tetragonal HfVGe (#129) / r2SCAN meta-GGA / shear modulus 89 GPa / Young's modulus of elasticity 226 GPa